- C₄Hf₈N (R3̄m, No. 166), neutral N vacancy (V(N)), N-rich conditions: DFT-r2SCAN ΔEf 3.41 eV
- InAlO₃ (indium aluminum oxide) (P6₃/mmc, No. 194): DFT-HSE06 ε_inf 3.49, lowest optical phonon frequency at Γ 97 cm⁻¹, highest Γ-point phonon frequency including LO–TO splitting 790 cm⁻¹
- alpha-Ga2O3 (R-3c): DFT-HSE06 calculated minimum direct band gap 4.87 eV, calculated Eg^SOC 4.62 eV [measured: smallest direct gap 5.32 eV (corundum), band gap 5.1 eV (α, corundum)]
- KMgAs (potassium magnesium arsenide) (P4/nmm, No. 129): r2SCAN+rVV10 G 20 GPa, modulus of elasticity 51 GPa
- BClGd₄O₇ (P2₁/c, No. 14): an estimate of Ce³⁺'s light (r2SCAN+U ΔSCF and a learned potential's force constants, scaled to measurement) estimated Ce³⁺ 5d–4f photoluminescence (PL) energy 2.78 eV
- LaWN₃ (lanthanum tungsten nitride) (R3c, No. 161): DFT-r2SCAN magnetic moment 0.00 μB per atom
- intermetallic La₂Bi (I4/mmm, No. 139): DFT-r2SCAN G 27 GPa, modulus of elasticity 69 GPa
- Zr₄Nb₃N₈ (zirconium niobium nitride) (P1̄, No. 2), spin-paired calculation: DFT-r2SCAN cell volume per atom 11.9 Å³ per atom
- MnVO₄ (manganese vanadium oxide) (Imma, No. 74): r2SCAN (on a learned potential's structures, which DFT didn't relax again where its forces were small, with any size correction from that potential's own relaxations) lowest energy barrier for long-range migration of interstitial H 0.86 eV
- GeMg₄N₄ (P1̄, No. 2), (010) surface plane: DFT-r2SCAN γ_surf 1.68 J/m^2
- Ba₂TaN₃ (barium tantalum nitride) (C2/c, No. 15): a fit to the RPA's screening (on r2SCAN's bands) screening parameter 1.30 Å⁻¹
- CsSrH3 (Pm-3m): r2SCAN+rVV10 compression modulus 22 GPa
- stannite Cu₂SiTe₄Zn (I4̄2m, No. 121): the study of doping limits (r2SCAN, against HSE06's band edges) n-type doping limit below the conduction band minimum 0.67 eV, EF − EV at the p-type doping limit -0.11 eV
- VCoB₃ (vanadium cobalt boride) (Cmcm, No. 63): r2SCAN+rVV10 magnetic moment 0.00 μB per atom
- GeSiTi (Fdd2, No. 43): DFT-r2SCAN cell volume per atom 14.9 Å³ per atom
- BiV3O9 (C2221): DFT-r2SCAN mass per unit volume 4.22 g/cm^3, energy above the convex hull of competing phases 44 meV atom⁻¹, cohesive energy of the solid 5.49 eV/atom